Computed values

Within G0W0@ωB97X-D3(BJ)//ωB97X-D3(BJ), gaseous ZnCl(hfac) (name: chloro(hexafluoroacetylacetonato)zinc) (remark: not checked against measurements) is found to have a binding energy of occupied level 32 (counted from the highest, with levels of like energy grouped) of 38.8 eV.